According to r2SCAN meta-GGA, Al9Au4La11 [No. 65] has a first-neighbor distance r(Al–Al) of 2.87 Å, a nearest-neighbour bond length d(Au–Al) of 2.93 Å, a nearest-neighbour bond length d(La–Au) of 3.06 Å and a nearest-neighbour bond length d(La–Al) of 3.31 Å. According to r2SCAN meta-GGA, Mg3AgZn [Pmmn] has a free-carrier plasma frequency of 6.75 eV, a √⟨v_F²⟩ of 10.4 ×10⁵ m/s, a λ × ρ_0 of 11.9 ×10⁻¹⁶ Ω m², an ω_p,min of 6.18 eV, an ω_p,max of 7.60 eV and a ρ × λ (best axis) of 9.55 ×10⁻¹⁶ Ω m². At the r2SCAN meta-GGA level, Rb4B9S9 [P-1] shows a B_0 of 15 GPa. According to r2SCAN shifted to the HSE06 gap, PtMgSr3O6 [No. 167] has a RI at 589 nm (polarization ⊥ c) of 2.02 and a refractive index along the c axis at 589 nm of 2.10.